Computed values

hawleyite (cadmium monosulfide), (110) face, 10.3 Å thick layer; DFT (r2SCAN); calculated Eg^dir: 1.982 eV [measured: bulk CdS (zincblende, F-43m): band gap = 2.4 eV (300 K, direct)]
LaAlO3 (lanthanum aluminium oxide) (I4/mcm, #140), (100) face, 8.1 Å thick layer; DFT (LDA); conduction band minimum below the vacuum level: 2.8 eV
platinum indium arsenide (Pt2InAs) (Pmn2_1, #31); DFT (PBEsol); N(E) within ~0.2 eV of EF: 0.296 states/eV per atom
Al2In3PAs4(11-20) (R3m, #160), 8.4 Å thick layer; DFT (PBE); average nearest-neighbor distance ⟨dNN⟩: 2.531 Å; z_max − z_min of the slab's atomic positions: 7.261 Å; minimum distance between any two atoms: 2.366 Å